First-principles data

- substrate-free Hf0.5Zr0.5O2 film with a thickness of 5 cation layers, cut parallel to the (111) plane of the polar Pca21 crystal, polar axis: c, ordering: alternate Hf and Zr planes, adsorbate loading per face: 2 H2O per 45 Å²: one-shot HSE06 on r²SCAN+rVV10 orbitals and geometries (remark: the same calculation in r2SCAN+rVV10 missed its lab check; includes the effect of the field from its faces' net charge) average adsorption energy E_ads per H2O molecule, referenced to the clean slab (negative if favourable) -1.221 eV
- gas-phase reaction SiBr(NMe2)3 → SiBr(NMe2)2 + NMe2: PBE0-D3(BJ) Si-N bond distance to the departing ligand in the reactant complex 1.703 Å, Wiberg-Mayer bond order to the leaving group (total) 0.85, inverse compliance constant of the breaking bond 427 N/m, net Bader charge on the leaving group in the reactant -0.77 e, electronic bond dissociation energy without fragment relaxation 405 kJ mol⁻¹